First-principles data

| crystal | system | theory | remark | lower-bound log₁₀ uptake-rate ratio, TiN(100)/SiO₂, at 150 °C | lower-bound log₁₀ uptake-rate ratio, TiN(100)/SiO₂, at 250 °C | lower-bound log₁₀ uptake-rate ratio, TiN(100)/SiO₂, at 350 °C | log10 of the TiN(100)/SiO₂ uptake rate ratio, upper limit, at 150 °C | log10 of the TiN(100)/SiO₂ uptake rate ratio, upper limit, at 250 °C | log10 of the TiN(100)/SiO₂ uptake rate ratio, upper limit, at 350 °C |
|---|---|---|---|---|---|---|---|---|---|
| pristine TiN(100) against an amorphous SiO₂ surface carrying 4.1 OH groups per nm² | initial uptake of dicarbonyl(methylcyclopentadienyl)(nitrosyl)molybdenum after the inhibitor acetylacetone (enol) (100 Pa; a full layer wherever it stays), 10 Pa precursor partial pressure | transition-state theory on optB88-vdW//r2SCAN+rVV10 (no better than guessing on published processes) | r2SCAN+rVV10 missed its lab check on sticking probabilities; first steps on ideal surfaces, not a film's selectivity; one patch of a glass that a learned potential made; the limits are for a further step that takes 1 s or no time; the slab has a lower form; this approach missed its lab check on selectivity; uptake on TiN(100) may be too low | -47.3 | -29.8 | -25.4 | -10.7 | -9.1 | -8.0 |